First-principles data

CrMnS4 (Cmmm) by PBE (remark: not the ground state) => volume 17.4 Å³/atom